First-principles data

HfTiMo₄ intermetallic (F-43m, #216) was studied in PBE, where its net spin moment equals 0.00 μB/atom.
Within PBEsol+DMFT at 600 K with a fixed double counting, paramagnetic, Mn₂Co₃NiSi₂ (manganese cobalt nickel silicide) (Pn-3m, #224) (double counting: fixed, kelvin: 600) is found to have a DMFT gap in the paramagnetic phase of 0.0 eV, a largest screened local moment along one axis from paramagnetic DMFT of 3.4 μB and a largest DMFT instantaneous local moment m_inst along the spin quantisation axis of 3.55 μB.
Within r2SCAN+D4, C₈H₆O₄S₂ (P-1, #2) is found to have a ΔEf of -0.40 eV per atom.
Within r²SCAN, LiHoO₂ (lithium holmium oxide) (P3m1, #156) is found to have a mean atomic volume of 12.9 Å^3/atom.
Ag2Fe4S7 (C2) was studied in r²SCAN, where its ΔEf equals -0.46 eV per atom.
BaNiF4 (Cmc21) was studied in HSE06, where its calculated smallest valence-to-conduction band separation at the same k-point equals 6.23 eV and its theoretical density equals 5.06 g cm⁻³.
Within a test of r2SCAN+rVV10's magnetic order (no splitting calculated), TlCoCl₃ (thallium cobalt chloride) (P6₃/mmc, #194) is found to have an average altermagnetic spin splitting (HSE06) of 0.000 eV.
WOs intermetallic (Pm-3m, #221) (spin polarization neglected) was studied in r²SCAN, where its mean atomic volume equals 15.2 Å^3/atom.